Calculated properties

1. wurtzite Ga0.75Sc0.25N alloyed with Gd at 2.08% of the cation sites, no applied stress, one SQS realization with cell contents Ga35Sc12GdN48: DFT-LDA (remark: not checked against measurements) low-frequency dielectric constant for E ⊥ c, clamped cell 10.84, static k value along c at fixed strain 13.17
2. Mg-Zr co-doped wurtzite AlN with 25% Mg and 25% Zr on the cation sites, no applied stress, one SQS realization with cell contents Al24Mg12Zr12N48: r²SCAN+rVV10 low-frequency dielectric constant for E ⊥ c, clamped cell 10.08, static k value along c at fixed strain 15.92
3. wurtzite Al0.67Sc0.33N with Ca on 12.5% of the cation sites and compensating vacancies on 4.17% of the N sites, stress-free, one quasi-random Al26Sc16Ca6N46 cell: r²SCAN+rVV10 low-frequency dielectric constant for E ⊥ c, clamped cell 10.30, static k value along c at fixed strain 16.73
4. wurtzite Al0.75Sc0.25N alloyed with La at 16.7% of the cation sites, film orientation (0001), 0% biaxial strain, Al28Sc12La8N48 simulation cell, one quasi-random structure: DFT-LDA (remark: not checked against measurements) low-frequency dielectric constant for E ⊥ c, clamped cell 13.31, static k value along c at fixed strain 16.69
5. wurtzite Al0.83Sc0.17N with La on 16.7% of the cation sites, stress-free, one quasi-random Al32Sc8La8N48 cell: DFT (PBEsol) low-frequency dielectric constant for E ⊥ c, clamped cell 13.15, static k value along c at fixed strain 16.34
6. wurtzite GaN with Sc on 41.7% of the cation sites, with the dopants filling adjacent basal planes in turn, stress-free, Ga28Sc20N48 cell: r2SCAN meta-GGA (remark: not checked against measurements) low-frequency dielectric constant for E ⊥ c, clamped cell 11.24, static k value along c at fixed strain 12.16
7. Ca-Si co-doped wurtzite GaN with 8.33% Ca and 8.33% Si on the cation sites, film orientation (0001), +2% biaxial strain, Ga40Ca4Si4N48 simulation cell, one quasi-random structure: DFT (PBEsol) (remark: not checked against measurements) low-frequency dielectric constant for E ⊥ c, clamped cell 11.54, static k value along c at fixed strain 11.97
8. Ca-Hf co-doped wurtzite Al0.67Sc0.33N with 8.33% Ca and 8.33% Hf on the cation sites, no applied stress, one SQS realization with cell contents Al24Sc16Hf4Ca4N48: r²SCAN+rVV10 low-frequency dielectric constant for E ⊥ c, clamped cell 10.15, static k value along c at fixed strain 15.88
9. wurtzite AlN alloyed with Ca at 2.08% of the metal sites and O at 2.08% of the non-metal sites, no applied stress, one SQS realization with cell contents Al47CaN47O: HSE06 hybrid DFT low-frequency dielectric constant for E ⊥ c, clamped cell 7.78, static k value along c at fixed strain 9.32
10. wurtzite GaN with As on 2.08% of the anion sites, stress-free, Ga48N47As cell: r2SCAN meta-GGA (remark: not checked against measurements) low-frequency dielectric constant for E ⊥ c, clamped cell 9.84, static k value along c at fixed strain 10.92
11. Zn-Zr co-doped wurtzite AlN with 8.33% Zn and 8.33% Zr on the cation sites, film orientation (0001), -2% biaxial strain, Al40Zn4Zr4N48 simulation cell, one quasi-random structure: r2SCAN meta-GGA (remark: not checked against measurements) low-frequency dielectric constant for E ⊥ c, clamped cell 8.62, static k value along c at fixed strain 11.20
12. wurtzite Al0.75Sc0.25N doped with Zr (6.25% of cation sites), charge-compensated by cation vacancies (2.08% of cation sites), no applied stress, one SQS realization with cell contents Al32Sc12Zr3N48: r2SCAN meta-GGA low-frequency dielectric constant for E ⊥ c, clamped cell 9.68, static k value along c at fixed strain 15.19
13. B-Gd co-doped wurtzite AlN with 8.33% B and 8.33% Gd on the cation sites, no applied stress, one SQS realization with cell contents Al40B4Gd4N48: r2SCAN meta-GGA low-frequency dielectric constant for E ⊥ c, clamped cell 9.50, static k value along c at fixed strain 10.87
14. wurtzite AlN alloyed with La at 25% of the cation sites, no applied stress, one SQS realization with cell contents Al36La12N48: DFT (PBEsol) low-frequency dielectric constant for E ⊥ c, clamped cell 14.10, static k value along c at fixed strain 16.30
15. wurtzite AlN with Zn on 8.33% of the cation sites and Zr on 8.33% of the cation sites, stress-free, one quasi-random Al40Zn4Zr4N48 cell: r2SCAN meta-GGA low-frequency dielectric constant for E ⊥ c, clamped cell 8.87, static k value along c at fixed strain 11.76
16. wurtzite Al0.67Sc0.33N with B on 8.33% of the cation sites, (0001) film at +2% biaxial strain, one quasi-random Al28Sc16B4N48 cell: DFT-LDA (remark: not checked against measurements) low-frequency dielectric constant for E ⊥ c, clamped cell 10.81, static k value along c at fixed strain 19.63